Formula & Space group & Case & Theory & Remark & Result \\
\hline
monoclinic Ag1 Al1 Se1 Te1 & Cc & absolute temperature 300 K & r2SCAN+rVV10 & - & frequency at which the normalised accumulated lattice thermal conductivity for 100 nm crystallites reaches 50% 35 1/cm; frequency at which the normalised accumulated lattice thermal conductivity for 100 nm crystallites reaches 90% 116 1/cm \\
tetragonal Ce1 F1 S1 & P4/nmm & absolute temperature 300 K & r²SCAN & - & lattice thermal conductivity 4.7 W/m-K; κ_lat without phonon-isotope scattering 4.7 W/m-K; phonon thermal conductivity for a grain size of 100 nm 3.5 W/m-K; lattice thermal diffusivity (D_lat) 2.3 mm²/s; ρc_v 2.06 MJ/(m³ K); specific-heat-weighted anharmonic phonon linewidth in percent of frequency 2.3 \\
B19 MoIr & Pmma & at 600 K & r²SCAN & - & 100 × F_cubic/F_harmonic at classical thermal displacements 17; percent 4-phonon contribution to τ⁻¹ of heat-carrying phonons 20; percentage contribution of tunneling to thermal conductivity 1 \\
hexagonal Au1 Ga1 Hf1 & P-6m2 & - & PBEsol + spin-orbit coupling & - & ħΩ_p 2.6 eV; RMS Fermi speed 0.37 ×10⁶ m/s; N(EF) for both spins 0.34 per eV per atom; λe-ph 0.30; λtr 0.29; phonon energy ħω where cumulative λtr(ω) reaches λtr/2 11 meV \\
monoclinic Cr1 Mn5 O8 & C2/m & - & r2SCAN+U & - & average on-site force constant of Mn 253 N/m; average on-site force constant of Cr 344 N/m; average on-site force constant of O 200 N/m \\
CrB-type YSi & Cmcm & - & r²SCAN & - & rms displacement of Y along the a axis at 298 K 0.069 Å; rms vibrational amplitude of Y in the b direction at 298 K 0.069 Å; √⟨u_c²⟩ of Y at 298 K 0.071 Å; rms displacement of Si along the a axis at 298 K 0.073 Å; rms vibrational amplitude of Si in the b direction at 298 K 0.080 Å; √⟨u_c²⟩ of Si at 298 K 0.072 Å \\
monoclinic O3 Sn1 Ti1 & P21/m & free carriers (electrons) & HSE06 + spin-orbit coupling & - & thermopower S with 1e+18 carriers/cm³ at 300 K -714 μV K⁻¹; thermopower S with 1e+19 carriers/cm³ at 300 K -516 μV K⁻¹; thermopower S with 1e+20 carriers/cm³ at 300 K -321 μV K⁻¹; thermopower S with 1e+21 carriers/cm³ at 300 K -152 μV K⁻¹ \\
tetragonal ordered MgSe0.5S0.5 & I-42d & - & r²SCAN & signs depend on the cell's orientation & second-order nonlinear coefficient d14 -2.29 pm/V \\
elpasolite K2NaAlH6 & - & absolute temperature 300 K & r²SCAN & - & 100 × F_cubic/F_harmonic at classical thermal displacements 20; percent 4-phonon contribution to τ⁻¹ of heat-carrying phonons 17; percentage contribution of tunneling to thermal conductivity 4 \\
monoclinic Al9 Rh2 & P21/c & - & r²SCAN & - & root-mean-square displacement of Rh along one axis at 298 K 0.060 Å; root-mean-square displacement of Al along one axis at 298 K 0.094 Å \\
monoclinic Ba2 Ge1 O1 Zn1 & P21/m & - & r2SCAN+rVV10 & - & rms displacement of Ge along the a axis at 298 K 0.104 Å; rms vibrational amplitude of Ge in the b direction at 298 K 0.087 Å; √⟨u_c²⟩ of Ge at 298 K 0.124 Å; rms displacement of O along the a axis at 298 K 0.101 Å; rms vibrational amplitude of O in the b direction at 298 K 0.129 Å; √⟨u_c²⟩ of O at 298 K 0.153 Å \\
BaTi2O5 & C2 & - & r²SCAN & - & refractive index n for polarisation along θ = 5° from z, φ = 180° from x 2.168; refractive index n for polarisation along θ = 85° from z, φ = 0° from x 2.231; index of refraction for b-polarized light 2.232 \\
LaZnPO & P4/nmm & at 600 K & r²SCAN & - & lattice thermal conductivity 3.8 W/m-K; κ_lat without phonon-isotope scattering 3.8 W/m-K; phonon thermal conductivity for a grain size of 100 nm 3.1 W/m-K; lattice thermal diffusivity (D_lat) 1.7 mm²/s; ρc_v 2.22 MJ/(m³ K); specific-heat-weighted anharmonic phonon linewidth in percent of frequency 4.5 \\
orthorhombic Cu2 O1 & Imma & - & HSE06 + spin-orbit coupling & - & σ/τ at zero doping and T = 600 K 0.0040 ×10¹⁸ per Ω m s; σ/τ at zero doping and T = 900 K 0.10 ×10¹⁸ per Ω m s \\
trigonal Ag1 As1 O6 Se1 & P312 & absolute temperature 300 K & r²SCAN & - & 100 × F_cubic/F_harmonic at classical thermal displacements 11; percent 4-phonon contribution to τ⁻¹ of heat-carrying phonons 11; percentage contribution of tunneling to thermal conductivity 4 \\
monoclinic Ca5 N2 S2 & C2/m & absolute temperature 600 K & r²SCAN & - & κL ∥ a (within one 100 nm grain) 1.8 W/m-K; lattice thermal conductivity along the b axis within a single 100 nm grain 2.0 W/m-K; c-axis lattice thermal conductivity of a single 100 nm grain 1.7 W/m-K \\
monoclinic Al1 Bi1 Cl6 & P21/c & - & r2SCAN+rVV10 & - & rms displacement of Bi along the a axis at 298 K 0.137 Å; rms vibrational amplitude of Bi in the b direction at 298 K 0.146 Å; √⟨u_c²⟩ of Bi at 298 K 0.170 Å; rms displacement of Al along the a axis at 298 K 0.156 Å; rms vibrational amplitude of Al in the b direction at 298 K 0.138 Å; √⟨u_c²⟩ of Al at 298 K 0.173 Å \\
triclinic Cu1 O8 S2 Sr1 & P-1 & - & r²SCAN & - & rms displacement of S along the a axis at 298 K 0.077 Å; rms vibrational amplitude of S in the b direction at 298 K 0.082 Å; √⟨u_c²⟩ of S at 298 K 0.090 Å; rms displacement of O along the a axis at 298 K 0.101 Å; rms vibrational amplitude of O in the b direction at 298 K 0.106 Å; √⟨u_c²⟩ of O at 298 K 0.116 Å \\
rhombohedral As2 Ru3 Ti2 & R3m & absolute temperature 300 K & r²SCAN & - & κL ∥ a (within one 100 nm grain) 8.6 W/m-K; lattice thermal conductivity along the b axis within a single 100 nm grain 8.6 W/m-K; c-axis lattice thermal conductivity of a single 100 nm grain 6.0 W/m-K \\
spinel ZnSc2Se4 & - & absolute temperature 300 K & r²SCAN & - & 50% quantile of the κL-weighted phonon frequency distribution 43 1/cm; 90% quantile of the κL-weighted phonon frequency distribution 108 1/cm \\
tetragonal In2 Se4 Te1 & I4/m & - & r2SCAN+rVV10 & - & computed smallest same-k valence-to-conduction gap with SOC 1.81 eV \\
monoclinic K1 O3 Pd1 Sm1 & C2/m & absolute temperature 300 K & r²SCAN & - & 100 × F_cubic/F_harmonic at classical thermal displacements 18; percent 4-phonon contribution to τ⁻¹ of heat-carrying phonons 8; percentage contribution of tunneling to thermal conductivity 7 \\
cubic Cu4 In1 Tb1 & F-43m & - & r2SCAN + spin-orbit coupling & The undoped crystal's own electrons and holes change the coefficient by 10 μV/K or more up to 10²⁰ per cm³ at 300 K, up to 10²¹ at 600 K and up to 10²¹ at 900 K, and the second set's often at heavier doping and lower temperature too. Those values hang on the overlap, and on giving electrons and holes the same relaxation time. r2SCAN can close a real gap. In the DFT code and without spin-orbit coupling, HSE06 gives these bands no gap & ni(300 K) 6.7e+19 per cm³; ni(600 K) 9.9e+19 per cm³; ni(900 K) 1.6e+20 per cm³ \\
orthorhombic B1 Cl1 N2 Sr2 & Pnma & - & r²SCAN & - & position of the strongest Raman peak 302 1/cm; Raman peak area percent (strongest line) 32; Raman efficiency (strongest line) 100 ×10⁻⁹ per cm per sr; total Raman efficiency S_tot 320 ×10⁻⁹ per cm per sr; orientationally averaged clamped-ion permittivity 3.36 \\